* Ru(0001)/rutile-structured ZnF$_{2}$(110) stack: r2SCAN+rVV10 (remark: this method failed a lab check: a work of adhesion's change between two substrates) interface separation energy 0.93 J m⁻², adhesion work (no more than twice the surface energy of the metal) 0.93 J m⁻², angle of contact 136 degrees
* titanium substitution for tungsten at the WSi$_{2}$(110)/Si(001) interface, 0.56×10¹⁴ atoms/cm²: r²SCAN (remark: another sort of site lies lower; an idealized interface; this method failed its lab check) interfacial segregation energy relative to bulk WSi$_{2}$ -0.11 eV, change in the conduction-band Schottky barrier with dopant segregation (doped − undoped) -0.02 eV
* Ta$_{4}$N$_{5}$(001) [I4/m]/RuSi(100) [P2$_{1}$3] junction: r2SCAN+rVV10 (remark: this method failed a lab check: work of separation) work of separation per unit area 2.91 J m⁻²
* Ca$_{0.5}$Pb$_{0.5}$TiO$_{3}$/YScO$_{3}$ grown on KTaO$_{3}$(001): a dielectric-dependent hybrid + spin-orbit coupling valence band offset of Ca$_{0.5}$Pb$_{0.5}$TiO$_{3}$ with respect to YScO$_{3}$ 1.270 eV, calculated band gap E$_{g}$ of Ca$_{0.5}$Pb$_{0.5}$TiO$_{3}$ 2.352 eV, calculated band gap E$_{g}$ of YScO$_{3}$ 6.529 eV